Simulation summary

We ran r²SCAN+rVV10 on the reaction Hf* + 4 F* + Ga(NMe2)3(g) → Hf vacancy + HfF3(NMe2)(g) + GaF(NMe2)2(g) at a top Hf atom (originally bonded to already come out onto the surface, 6.3 Å from its site, and has 6 F) on fluorinated monoclinic HfO2(-111), with 18.3 F per nm² (in a rebuilt form of the surface, 1.31 nm² cell) (remark: this method missed its lab check on which materials etch; the surface has many rebuilt forms, and lower ones may exist; the surface is metastable, as it has a lower form) and found that its overall reaction energy per atom removed is 3.22 eV. When the reaction MoF6 → MoF5* + F* (dissociative adsorption) on clean (0001) surface of the α polymorph of Al2O3 (1.37 nm² supercell) is calculated with r²SCAN+rVV10 (remark: the saddle covers only part of the step; the saddle may be that of another motion), the ZPE contribution to the saddle-point energy relative to the separated reactants is 0.03 eV. We ran HSE06-D3(BJ)//r²SCAN+rVV10 on the reaction O-Si(nPr)(OMe)2* + H2O → O-Si(nPr)(OH)(OMe)* + MeOH (co-reactant's ligand exchange; following O-H* + Si(nPr)(OMe)3 → O-Si(nPr)(OMe)2* + MeOH; the grafted Si is bonded to one O of the surface) on a-SiO2 surface, OH coverage 4.1 nm⁻² (1.45 nm² supercell) (remark: not checked against measurements; one patch of a glass that a learned potential made) and found that its pre-reaction adsorption energy, negative when bound is -0.34 eV, its energy of reaction between isolated reactants and isolated products is 0.14 eV, its reaction energy from separated reactants to separated products, best site found is 0.10 eV, its energy of reaction from isolated reactants to adsorbed products, before any product desorbs is -0.19 eV and its desorption energy of the gaseous product is 0.33 eV. We ran r2SCAN on an O atom (bonded to 2 Ga and 1 Zn; 2.81 Å from the defect) at an O vacancy (charge 0; the missing O was bonded to 1 Ga and 2 Zn; nearest metals Zn at 1.4 Å, Zn at 1.6 Å, Ga at 1.6 Å, Zn at 3.5 Å and Ga at 3.6 Å) in amorphous InGaZnO4 of low density (5.24 g/cm³) (remark: not checked against measurements; a learned potential made the glass; with the core hole its sign may differ) and found that its O 1s XPS binding energy shift (initial-state approximation) referenced to the mean of all O sites in the defect-free film is -0.49 eV and its change in the atom's initial-state O 1s binding energy on introducing the defect is 0.05 eV. We ran HSE06 on C replacing one Se atom in an isolated Janus WSSe monolayer of 2H type (remark: such sites, shapes and spins missed their lab check) and found that its spin magnetic moment per supercell, charge state -2 is 0.0 μ_B, its nearest-neighbour C–W distance in charge state -2 is 2.02 Å and its net Bader charge of C in the -2 charge state is -1.21 e. We ran harmonic transition-state theory on RPBE//rev-vdW-DF2 on the reaction Ti(CH3NCH2)(N(CH3)2)3* → Ti(N(CH3)2)3* + CH3NCH2* on Si-terminated TiSi(210) (axes b < c < a) (remark: the barrier may be too low, as DFT didn't follow the whole path) and found that its log10 of the rate constant of the forward reaction in s⁻¹ at 200 °C is 13.0, its log10 of the rate constant of the forward reaction in s⁻¹ at 300 °C is 13.1, its log10 of the rate constant of the forward reaction in s⁻¹ at 400 °C is 13.1 and its log10 kb (s⁻¹ per site, unit coverages) at 300 °C is 2.5. When hexagonal SiC (4H, P6₃mc) with 1.0×10²¹ In atoms/cm³ occupying 2.08% of the C positions (periodically repeated neutral dopants, h site coordinated by 4 Si, r2SCAN lattice constants of the pristine host, site symmetry 3m, no SOC) is calculated with HSE06 on r²SCAN geometries (remark: not checked against measurements; another form is close in energy, and other methods may prefer it), the theoretical mean energy of the second-lowest minority-spin impurity band in the gap (above the valence band edge) is 2.02 eV, the theoretical bottom of the second-lowest minority-spin impurity band in the gap (above the valence band edge) is 1.92 eV, the theoretical top of the second-lowest minority-spin impurity band in the gap (above the valence band edge) is 2.11 eV, the filling of the second-lowest minority-spin impurity band in the gap is 50 %, the share on In of the second-lowest minority-spin impurity band in the gap is 31 % and the weight of the second-lowest minority-spin in-gap impurity band on the atoms neighboring In is 26 %. When an O atom (neighbours Ga at 1.81 Å (which has 4 O), Zn at 1.91 Å (4 O), Zn at 1.93 Å (4 O); 3.76 Å from the defect) at an O vacancy (charge 0; the missing O was bonded to 2 Ga and 1 Zn; nearest metals Ga at 1.6 Å, Ga at 1.6 Å, Zn at 2.9 Å, Zn at 3.4 Å and Zn at 3.4 Å) in amorphous Ga-Zn oxide (Ga:Zn = 1:2) is calculated with LAK on r²SCAN geometries (remark: such values missed their lab check; a learned potential made the glass; includes a lasting rearrangement of the glass), the NQCC C_Q for ¹⁷O is 5.25 MHz and the quadrupole asymmetry parameter η is 0.16. When w-AlN:Sc with Sc at 4.17% of cation sites (σ = 0, single SQS configuration, Al46Sc2N48) is calculated with r2SCAN, the ε11^S (static, ⊥ c) is 7.99 and the static relative permittivity εr along c at constant strain is 9.54. When wurtzite AlN alloyed with Ga and Y at 8.33% and 8.33% of the cation sites, respectively (σ = 0, single SQS configuration, Al40Ga4Y4N48) is calculated with PBEsol (remark: not checked against measurements), the cell parameter a is 3.175 Å and the cell parameter c is 5.058 Å. We ran PBEsol on the copper–vacancy pair moving on the gold sublattice in Au (Fm-3m) (path: the lowest for long-range travel) (remark: a rival form or path lies close; this method missed its lab check) and found that its lowest principal value of the elastic dipole difference, saddle point minus orientation-averaged ground state (positive = expansive) is 1.5 eV, its middle principal value of the elastic dipole difference between the transition state and the orientational average of the ground state, positive for expansion is 2.3 eV and its highest principal value of the activation elastic dipole tensor (saddle point minus orientation-averaged ground state, positive for expansion) is 5.8 eV. When substitutional Hf at a lattice site 2.3 Å below the stepped Ru(10-15) surface is calculated with RPBE on rescaled rev-vdW-DF2 geometries (remark: the same calculation in rev-vdW-DF2 missed its lab check on pure metals), the Hf_Ru defect formation energy with chemical potentials from solid Hf and solid Ru is -1.07 eV and the E_seg (vs. equivalent site 3.9 Å deep, negative when this site is preferred) is -0.21 eV.